Computed values

Crystal  Space group  Theory  Calculated band gap [eV]
WNb2TaTe8  No. 44  HSE06  0.0